DFT results

Compound	Symmetry	Method	Remark	Formation energy [eV per atom]
TaNb	Fd-3m	r2SCAN	-	0.00
Li2TlGaTe4	No. 82	PET-OMat-S (machine-learned potential)	-	-0.55
Mg4HfSiO8	No. 216	r2SCAN	-	-3.11
PbSnSSe	No. 160	PET-OMat-S (machine-learned potential)	-	-0.49
Ba2SrGa2	No. 164	PBEsol	-	-0.27
Mo3PdSe8	R-3	r2SCAN	-	-0.34
PdPt2TeS4Se	No. 1	r2SCAN+rVV10	doubtful: it includes the strain energy of another functional's geometry	-0.41
Ti4TaIr3	No. 139	PBEsol	-	-0.71